First-principles data

Formula  Space group  Theory  Lattice constant a [Å]  Lattice constant b [Å]  Lattice constant c [Å]  Density [g/cm³]  Mean distance to the nearest neighbour [Å]  Β of the conventional cell [°]
MgAl4  C2/m  DFT-PBEsol  9.653  2.870  7.137  2.544  2.852  119.2